DFT results

chalcopyrite AgGaS2 (I-42d), +1.5% uniaxial strain along [001], other dimensions held by DD-r²SCANH → calculated band gap 2.57 eV; vs measured: unstrained AgGaS2 (chalcopyrite, I-42d): band gap 2.75 eV
TaTi2Al4 (I4/mmm, #139) by DFT-PBEsol → ΔH_f -0.27 eV per atom
Mg2ScPd2 (C2/m, #12), [001] axis strained uniaxially by +0.8% by PET-OMAD-S (machine-learned potential) → minimum optical phonon frequency ω_min at the Γ point (imaginary modes negative) 79.28 cm-1
RuAu (P-3m1, #164) by PBEsol+DMFT → maximum long-time d-shell magnetic moment in the paramagnetic phase 0.151 Bohr magnetons, max. d-shell μ_inst 1.604 Bohr magnetons, mass enhancement factor 1.188
BaCd4La (F-43m), on the lattice of BaMg4La by LAK → near-Fermi-level density of states (DOS, window half-width ≈ 0.2 eV) 0.715 states/eV per atom
Zr5Cd (Cmmm, #65) by SOGGA11 (remark: doubtful: the average over energy may be far from the value at the Fermi level itself, and can even change the other way) → near-Fermi-level density of states (DOS, window half-width ≈ 0.2 eV) 1.225 states/eV per atom
MgYZr2C (P4/mmm, #123) by DFT-PBEsol → bulk modulus B 104 GPa
Ti2ZnSn (P4/mmm, #123) by DFT (LDA) → minimum optical phonon frequency ω_min at the Γ point (imaginary modes negative) 147.9 cm-1
Fe2Co3Ge (P-3m1, #164), [0001] axis strained uniaxially by -1% by DFT-r2SCAN → near-Fermi-level density of states (DOS, window half-width ≈ 0.2 eV) 0.228 states/eV per atom, spin polarization ratio near the Fermi energy 29.05 %, highest spin moment of any atom 3.146 Bohr magnetons, energy relative to the unstrained structure 1.278 meV per atom, uniaxial stress (tension positive) -3.551 GPa
ordered LaAu2Zn1.5Cd0.5 (C222, #21) by OFR2 (remark: doubtful: it includes the strain energy of another functional's geometry) → ΔE_mix vs. I4/mmm LaAu2Zn2 and I4/mmm LaAu2Cd2 9.418 meV per atom
TiPtCuIn (F-43m), on the lattice of TiNiCuIn by DFT-PBEsol → near-Fermi-level density of states (DOS, window half-width ≈ 0.2 eV) 0.378 states/eV per atom, average v_F 2.879 10⁵ m/s
K3SbTe4 (I-43m, #217) by SCAN+rVV10 → ΔH_f -0.76 eV per atom